Calculated properties

[DFT-HSE06] low quartz (SiO2), arsenic–hafnium defect pair (As_Si–Hf_Si), charge 0, spin 1/2, about C1 symmetry, nucleus: O with 1 Si at 1.63 Å, 1 As at 1.86 Å and 1 Hf at 2.84 Å, 1.86 Å from the atom with the most spin (remark: this charge is never the stable one): l = 1 component of the spin population in the atom's PAW sphere = 0.190 electrons
[DFT-HSE06] orthorhombic HfO2 (Pca2_1, #29), titanium–hydrogen defect pair (Ti_Hf–H_i), charge +2, spin 1/2, about C1 symmetry, nucleus: O with 1 Ti at 1.89 Å and 2 Hf at 2.23 to 2.55 Å, 2.23 Å from the atom with the most spin (remark: the electron may be partly the host's own): l = 1 component of the spin population in the atom's PAW sphere = 0.391 electrons
[DFT-HSE06] MgO (Fm-3m), B on Mg's site next to Sc on Mg's site, charge -1, spin 1/2, about Cs symmetry, nucleus: O with 1 B at 1.37 Å and 5 Mg at 2.05 to 2.41 Å, 1.37 Å from the atom with the most spin: l = 1 component of the spin population in the atom's PAW sphere = 0.047 electrons
[DFT-HSE06] tetragonal SrTiO3 (I4/mcm), Al on Ti's site next to interstitial H, charge +1, spin 1/2, about C1 symmetry, nucleus: O with 2 Ti at 1.94 to 1.99 Å and 3 Sr at 2.63 to 2.85 Å, 5.25 Å from the atom with the most spin (remark: some of the distortion may be the host's own): l = 1 component of the spin population in the atom's PAW sphere = 0.020 electrons
[DFT-HSE06] monoclinic ZrO2 (P2_1/c, #14), germanium–titanium defect pair (Ge_Zr–Ti_Zr), charge +1, spin 1/2, about C1 symmetry, nucleus: O with 1 Ti at 2.02 Å, 2 Zr at 2.23 to 2.35 Å and 1 O at 2.30 Å, with the most spin (remark: a lower, rearranged state exists): l = 1 component of the spin population in the atom's PAW sphere = 0.600 electrons
[DFT-HSE06] wurtzite AlN, zinc–hydrogen defect pair (Zn_Al–H_i), charge +1, spin 1/2, about Cs symmetry, nucleus: N with 4 Al at 1.89 to 1.91 Å, 2.98 Å from the atom with the most spin, mean of 2 alike: l = 1 component of the spin population in the atom's PAW sphere = 0.035 electrons
[DFT-HSE06] corundum (Al2O3), germanium–germanium defect pair (Ge_Al–Ge_Al), charge -1, spin 1/2, about C1 symmetry, nucleus: O with 3 Al at 1.81 to 1.97 Å and 1 Ge at 1.97 Å, 1.97 Å from the atom with the most spin (remark: this charge is never the stable one): l = 1 component of the spin population in the atom's PAW sphere = 0.085 electrons
[DFT-HSE06] β-Ga2O3 (C2/m, #12), calcium–zirconium defect pair (Ca_Ga–Zr_Ga), charge +1, spin 1/2, on the Ga site with 6 O at a mean 2.00 Å and the Ga site with 6 O at a mean 2.00 Å, about C1 symmetry, nucleus: O with 3 Ga at 1.84 to 1.97 Å, 2.77 Å from the atom with the most spin: l = 1 component of the spin population in the atom's PAW sphere = 0.059 electrons
[DFT-HSE06] wurtzite ZnO (P63mc), Ag on Zn's site next to Li on Zn's site, charge -1, spin 1/2, about Cs symmetry, nucleus: O with 3 Zn at 1.93 to 1.97 Å and 1 Ag at 2.09 Å, 2.09 Å from the atom with the most spin: l = 1 component of the spin population in the atom's PAW sphere = 0.082 electrons
[DFT-HSE06] zinc-blende GaAs (F-43m), O on As's site next to Si on As's site, charge -1, spin 1/2, about C1 symmetry, nucleus: O with 3 Ga at 1.98 to 2.04 Å, part of the defect, 3.05 Å from the atom with the most spin (remark: this charge is never the stable one): l = 1 component of the spin population in the atom's PAW sphere = 0.028 electrons
[DFT-HSE06] HfZrO4 (Pc), Sr on Hf's site next to Sr on Hf's site, polar orthorhombic phase, Hf and Zr in alternate (001) planes, charge -1, spin 1/2, about C1 symmetry, nucleus: O with 1 O at 2.06 Å, 1 Hf at 2.11 Å, 1 Zr at 2.11 Å and 1 Sr at 2.28 Å, with the most spin (remark: this charge is never the stable one): l = 1 component of the spin population in the atom's PAW sphere = 0.502 electrons
[DFT-HSE06] hexagonal La2O3 (P-3m1), Ge on La's site, charge -2, spin 1/2, about C1 symmetry, nucleus: O with 3 La at 2.24 to 2.33 Å, 2.66 Å from the atom with the most spin (remark: this charge is never the stable one): l = 1 component of the spin population in the atom's PAW sphere = 0.025 electrons
[DFT-HSE06] tetragonal ZrSiO4 (I4_1/amd, #141), fluorine–phosphorus defect pair (F_O–P_Si), charge -1, spin 1/2, about C1 symmetry, nucleus: O with 1 Si at 1.62 Å and 2 Zr at 2.12 to 2.33 Å, 2.33 Å from the atom with the most spin (remark: this charge is never the stable one): l = 1 component of the spin population in the atom's PAW sphere = 0.002 electrons
[DFT-HSE06] alpha-quartz GeO2 (P3121), F on O's site next to interstitial H, charge +1, spin 1/2, about C1 symmetry, nucleus: O with 2 Ge at 1.74 to 1.76 Å, 3.24 Å from the atom with the most spin (remark: this charge is never the stable one): l = 1 component of the spin population in the atom's PAW sphere = 0.009 electrons
[DFT-HSE06] rutile SnO2, technetium incorporated on the tin sublattice (Tc_Sn), charge +2, spin 1/2, about D2h symmetry, nucleus: O with 3 Sn at 2.04 to 2.10 Å, 3.78 Å from the atom with the most spin, mean of 4 alike: l = 1 component of the spin population in the atom's PAW sphere = 0.008 electrons
[DFT-HSE06] 4H-SiC (P63mc), B on Si's site next to Be on Si's site, 4H polytype, charge 0, spin 1/2, on the hexagonal site of Si and the hexagonal site of Si, about C1 symmetry, nucleus: Be with 3 C at 1.77 to 1.82 Å, part of the defect, 1.82 Å from the atom with the most spin (remark: the cell is far too small for this state): l = 1 component of the spin population in the atom's PAW sphere = 0.014 electrons
[DFT-HSE06] rutile TiO2 (P4_2/mnm, #136), nickel incorporated on the titanium sublattice (Ni_Ti), charge +2, spin 1, about Cs symmetry, nucleus: O with 3 Ti at 1.88 to 2.13 Å, 2.74 Å from the atom with the most spin (remark: a lower, rearranged state exists; the ground state is unsure): l = 1 component of the spin population in the atom's PAW sphere = 0.045 electrons